DFT results

When NbW3S8 (Pmm2) (8 GPa) is calculated with PBE+D3(BJ), the density of states within about 0.4 eV of the Fermi level is 0.224 states/eV per atom.
When Ti2HfCN2 (P3m1) (+1% uniaxial strain along [0001]) is calculated with PBE, the density of states within about 0.4 eV of the Fermi level is 0.345 states/eV per atom, the energy relative to the unstrained cell is 1.364 meV/atom and the uniaxial stress, positive in tension is 3.965 GPa.